Q: What does r2SCAN give for orthorhombic NdYbS3 [Cmcm] (at 300 K)?
A: The cubic forces at classical thermal displacements percent of harmonic is 18, the four phonon percent of heat carrying phonons scattering is 10 and the tunnelling percent of conductivity is 4.

Task: estimate the r²SCAN+U result for Ba3CoTa2O9 [P-3m1].
Answer: vibrational free energy (50 K) 56 meV/atom, vibrational free energy (100 K) 53 meV/atom, vibrational free energy (200 K) 41 meV/atom, vibrational free energy (298 K) 21 meV/atom, vibrational free energy (600 K) -81 meV/atom and vibrational free energy (1000 K) -272 meV/atom

Task: estimate the r²SCAN + spin-orbit coupling result for tetragonal BiGaO2S [P4mm].
Answer: undoped carriers of each sign (900 K) 2e+15 per cm³

Task: estimate the r2SCAN result for InS [I4/mmm].
Answer: formation energy -0.66 eV per atom
In experiments on InS (Pnnm), the formation enthalpy is -32 kcal/mol (298 K).

Q: What does r²SCAN + spin-orbit coupling give for electrons in LiNbO2 [R3m]?
A: The Seebeck coefficient at 300 K (doping 1e+18 per cm³) is -730 μV/K, the Seebeck coefficient at 300 K (doping 1e+19 per cm³) is -532 μV/K, the Seebeck coefficient at 300 K (doping 1e+20 per cm³) is -337 μV/K and the Seebeck coefficient at 300 K (doping 1e+21 per cm³) is -157 μV/K.

Q: What does r2SCAN give for monoclinic Bi2(SeO3)3 [P2_1/c]?
A: The isochoric specific heat at 298 K is 0.343 J/(g K).

Task: estimate the r²SCAN+rVV10 result for orthorhombic Rb2Mn3S4 [Ibam].
Answer: isochoric specific heat at 298 K 0.449 J/(g K)

Q: What does r2SCAN give for orthorhombic Ba3NpF10 [Cmcm] (remark: has imaginary modes)?
A: The most imaginary phonon frequency is -50 cm-1, the highest phonon frequency is 532 cm-1 and the highest longitudinal phonon frequency at gamma is 532 cm-1.

Q: What does r2SCAN give for monoclinic PbO2 [C2/m] (at 300 K)?
A: The lattice thermal conductivity (a) is 6.8 W/(m K), the lattice thermal conductivity (b) is 14 W/(m K) and the lattice thermal conductivity (c) is 5.8 W/(m K).

Task: estimate the r²SCAN+U result for rhombohedral CrMoF6 [R-3] (remark: without LO-TO splitting).
Answer: highest zone-center phonon 629 cm⁻¹

Task: estimate the r2SCAN result for InNb3O9 [P21].
Answer: strongest Raman line 57 cm-1, strongest Raman line percent of area 14, strongest Raman line efficiency 650 ×10⁻⁹ per cm per sr, total Raman efficiency 4600 ×10⁻⁹ per cm per sr and mean electronic permittivity 5.41

Task: estimate the r2SCAN result for orthorhombic Li2ZnGeO4 [Pmn2_1].
Answer: calculated least direct gap 3.83 eV

Q: What does r²SCAN and PBEsol+U give for tetragonal Cu2FeSnS4 [I-42m] (remark: signs depend on the cell's orientation)?
A: The piezoelectric strain coefficient (d14) is 1.6 pC/N and the piezoelectric strain coefficient (d36) is 2.1 pC/N.

Q: What does r²SCAN+rVV10 give for triclinic BaSb2F12 [P-1]?
A: The rms displacement along one axis at 298 K (Ba) is 0.111 Å, the rms displacement along one axis at 298 K (Sb) is 0.101 Å and the rms displacement along one axis at 298 K (F) is 0.136 Å.

Q: What does r2SCAN give for trigonal YCuSeS [P3m1] (remark: signs depend on the cell's orientation)?
A: The Pockels coefficient (r33) is 3.40 pm/V, the Pockels coefficient (r22) is -1.03 pm/V, the Pockels coefficient (r51) is -0.35 pm/V and the Pockels coefficient (r13) is 0.08 pm/V.

Task: estimate the r²SCAN+rVV10 result for C10H16O4S2 [P-1] (remark: without LO-TO splitting).
Answer: highest zone-center phonon 3132 cm⁻¹

Task: estimate the r²SCAN+rVV10 result for hexagonal WMoTe3Se [P-6m2] (at 600 K).
Answer: lattice thermal conductivity 10 W/(m K), isotopically pure lattice thermal conductivity 10 W/(m K), lattice thermal conductivity in 100 nm grains 6.2 W/(m K), lattice thermal diffusivity 6.1 mm²/s, isochoric heat capacity 1.68 MJ/(m³ K) and heat capacity weighted anharmonic linewidth percent of frequency 0.75

Q: What does HSE06 give for valence-band holes in rhombohedral RbTbS2 [R-3m]?
A: The Seebeck coefficient at 600 K (doping 1e+18 per cm³) is 654 μV/K, the Seebeck coefficient at 600 K (doping 1e+19 per cm³) is 456 μV/K, the Seebeck coefficient at 600 K (doping 1e+20 per cm³) is 262 μV/K and the Seebeck coefficient at 600 K (doping 1e+21 per cm³) is 100 μV/K.

Task: estimate the r2SCAN result for hexagonal Li8SiO6 [P6_3cm].
Answer: mean phonon frequency (Li) 453 cm-1, mean phonon frequency (Si) 588 cm-1 and mean phonon frequency (O) 448 cm-1

Q: What does r2SCAN give for monoclinic Ba3Ho2Cu2PtO10 [C2/m] (at 300 K)?
A: The frequency below which heat is carried (50%) is 48 cm-1 and the frequency below which heat is carried (90%) is 152 cm-1.

Task: estimate the r2SCAN result for SrPdTeO6 [P312].
Answer: mean phonon frequency (Sr) 129 cm-1, mean phonon frequency (Pd) 270 cm-1, mean phonon frequency (Te) 250 cm-1 and mean phonon frequency (O) 465 cm-1

Task: estimate the r2SCAN result for orthorhombic Ti3O3N2 [Cmcm].
Answer: highest phonon frequency 839 cm-1, highest longitudinal phonon frequency at gamma 839 cm-1, mean phonon frequency 408 cm-1, Debye temperature of the mean phonon frequency 783 K, widest phonon gap 0 cm-1 and zero point energy 75.9 meV/atom

Q: What does r2SCAN give for tetragonal RuGa3 [P4_2/mnm]?
A: The electron Frohlich coupling is 0.514, the electron polaron binding is 14 meV, the electron polaron mass is 0.78 m_e, the hole Frohlich coupling is 0.340, the hole polaron binding is 9.5 meV and the hole polaron mass is 0.31 m_e.

Task: estimate the r2SCAN result for trigonal BaCa(CO3)2 [P321].
Answer: static dielectric constant 7.6